DFT results

crystal; symmetry; theory; result
MnCu5Au4; C2/m; DFT-r2SCAN; absolute local spin moment on Mn including SOC 4.13 μB
MnCuP; #62; DFT-r2SCAN; "Bader volume averaged over Mn sites 11.1 Å³; Bader volume averaged over Cu sites 11.4 Å³; Bader volume averaged over P sites 17.9 Å³"